With GGA-PBEsol, we obtain for Pt_2 on β-Si$_3$N$_4$(10-10) (4.5 NH$_2$ nm⁻² and 4.5 NH nm⁻²) (lowest-energy structure found, unreacted with the surface) (remark: the same calculation in r2SCAN+rVV10 missed its lab check; may include a change of the surface itself; a lower flat form between the capping groups may have been missed; the program warned about an electronic state) an average binding energy per atom of the supported cluster, free-atom reference (positive = bound) of 3.58 eV.
With r2SCAN+rVV10, we obtain for a 3-atom Co cluster on bare α-MoO3(010) (lowest form found, unreacted with the surface) (remark: this method missed its lab check; may include a change of the surface itself; an atom lies within the surface) an average binding energy per atom of the supported cluster, free-atom reference (positive = bound) of 3.88 eV.
With HSE06+D3(BJ)//r2SCAN+rVV10, we obtain for a 4-atom Sn cluster adsorbed on H-passivated Si(100)-2×1, one H bonded to every dimer atom (lowest-energy structure found, unreacted with the surface) (remark: the same calculation in r2SCAN+rVV10 missed its lab check; rests on an intact structure that is metastable against reacting with the surface) an average binding energy per atom of the supported cluster, free-atom reference (positive = bound) of 2.51 eV and an energy to split into supported clusters of 2 and 2 atoms of 1.95 eV.
Calculations on a 3-atom Sb cluster on the bare, p(2×2)-reconstructed Ge(100) surface with buckled dimers (lowest-energy structure found, unreacted with the surface) with rev-vdW-DF2 (remark: the same calculation in r2SCAN+rVV10 missed its lab check) yield an average binding energy per atom of the supported cluster, free-atom reference (positive = bound) of 3.03 eV.
Calculations on a 2-atom Nb cluster on hydroxylated monoclinic HfO$_2$(-111), with 2.3 terminal OH and 2.3 bridging OH per nm² (lowest-energy structure found, unreacted with the surface) with rev-vdW-DF2 (remark: the same calculation in r2SCAN+rVV10 missed its lab check; rests on an intact structure that is metastable against reacting with the surface; the program warned about an electronic state) yield an average binding energy per atom of the supported cluster, free-atom reference (positive = bound) of 4.32 eV.
Calculations on Nb5 cluster on Cu(100) (lowest-energy structure found, unreacted with the surface) with GGA-PBEsol (remark: the same calculation in r2SCAN+rVV10 missed its lab check; the program warned about an electronic state) yield an average binding energy per atom of the supported cluster, free-atom reference (positive = bound) of 6.29 eV.
Calculations on a 3-atom platinum cluster on the bare (110) surface of rutile TiO$_2$ (lowest-energy structure found, unreacted with the surface) with rev-vdW-DF2 (remark: the same calculation in r2SCAN+rVV10 missed its lab check; the program warned about an electronic state; depends on the slab's thickness) yield an average binding energy per atom of the supported cluster, free-atom reference (positive = bound) of 3.81 eV.
Calculations on Re_6/ML-MoS$_2$ (ML = monolayer) (lowest-energy structure found, unreacted with the surface) with HSE06+D3(BJ)//r2SCAN+rVV10 (remark: the same calculation in r2SCAN+rVV10 missed its lab check) yield an average binding energy per atom of the supported cluster, free-atom reference (positive = bound) of 4.40 eV.
With HSE06+D3(BJ)//r2SCAN+rVV10, we obtain for Fe_2 cluster on the clean GaN(10-10) surface (lowest-energy structure found, unreacted with the surface) (remark: the same calculation in r2SCAN+rVV10 missed its lab check) an average binding energy per atom of the supported cluster, free-atom reference (positive = bound) of 2.40 eV.
Calculations on a 5-atom Sn cluster on monolayer MoSe2 (lowest form found, unreacted with the surface) with GGA-PBEsol (remark: the same calculation in r2SCAN+rVV10 missed its lab check; the program warned about an electronic state) yield an average binding energy per atom of the supported cluster, free-atom reference (positive = bound) of 2.82 eV.